SbTe in P3̄m1 by r²SCAN+rVV10 => dω_max/dP -0.7 cm-1/GPa, Grüneisen parameter γ_i of the highest-wavenumber mode -0.12, min. Grüneisen γ (modes ≥ 50 cm-1) -0.12, B 29 GPa